| Compound | Symmetry | Method | Debye-averaged speed of sound [km/s] | Maximum speed of sound in any direction [km/s] | Speed of the slowest acoustic mode in its slowest direction [km/s] | Polycrystalline acoustic impedance [MRayl] | Cahill minimum thermal conductivity κ<sub>min</sub> at 300 K [W/m-K] |
|---|---|---|---|---|---|---|---|
| orthorhombic CdGaPS | No. 29 | r²SCAN | 2.98 | 5.52 | 2.41 | 22.8 | 0.67 |
| rhombohedral tricalcium aluminate | No. 148 | r²SCAN | 4.80 | 8.26 | 4.06 | 23.7 | 1.26 |